{"formula": "C10H6S2", "sg": "#2", "case": "under 0.5 GPa", "xc": "PBEsol+D3(BJ)", "average electron effective mass [m0]": 1.64}
{"formula": "yttrium manganese carbide (YMnC2)", "sg": "#63", "case": "up-up-down-down spin configuration", "xc": "r2SCAN meta-GGA", "magnetic moment per atom [μ_B/atom]": 0.00}
{"formula": "tungsten titanium chromium carbide (WTiCrC3)", "sg": "#187", "case": "P-6m2 ordered phase, 14% dissimilar pairs", "xc": "PET-OMat-S (machine-learned potential)", "formation energy per atom [eV atom⁻¹]": -0.14}
{"formula": "Cr-Au compound CrAu3", "sg": "#221", "case": "+1% (001) biaxial strain", "xc": "PET-OMat-S (machine-learned potential)", "energy relative to the unstrained structure [meV per atom]": 0.671, "average in-plane normal stress (+ tensile, − compressive) [GPa]": 0.603}
{"formula": "niobium molybdenum nitride (NbMoN2)", "sg": "#166", "case": "under 12 GPa", "xc": "WC", "DOS within ~0.2 eV of EF [states/eV per atom]": 0.646, "average vF [10⁵ m/s]": 5.476}
{"formula": "zincblende SrO", "expt.": "SrO (Fm-3m): bulk modulus 89 GPa", "xc": "r2SCAN meta-GGA", "remark": "doubtful", "bulk modulus [GPa]": 66}
{"formula": "zirconium tin selenide (ZrSnSe4)", "sg": "#10", "case": "lattice fixed to that of ZrPtSe4", "xc": "r2SCAN+rVV10", "DOS within ~0.2 eV of EF [states/eV per atom]": 0.078}
{"formula": "Au2CdPbS3Te", "sg": "#8", "xc": "DFT (PBEsol)", "ρ [g cm⁻³]": 7.352, "length of lattice vector a [Å]": 8.605, "cell length b [Å]": 8.579, "lattice parameter c [Å]": 7.150, "β (conventional cell) [deg]": 126.7}
{"formula": "Zn6STe5", "sg": "P3m1", "xc": "DFT (PBEsol)", "V/N [A^3/atom]": 26.5}
{"formula": "cesium scandium zinc fluoride (CsScZnF6)", "sg": "#149", "xc": "SevenNet-0 (machine-learned potential)", "single-crystal elastic constant C44 [GPa]": 9.14, "Poisson's ratio (Hill)": 0.328, "longitudinal sound velocity vl (polycrystalline) [km/s]": 3.531, "transverse elastic wave velocity in the polycrystal [km/s]": 1.788, "Debye temperature ΘD from the average sound velocity [K]": 221.8}
{"formula": "CdAt2", "sg": "P63mc", "xc": "r2SCAN+rVV10", "formation energy per atom [eV atom⁻¹]": -0.77}
{"formula": "Ba5In", "sg": "P4/mmm", "case": "+2% uniaxial strain along [100]", "xc": "HSE06 hybrid DFT", "DOS within ~0.2 eV of EF [states/eV per atom]": 1.005}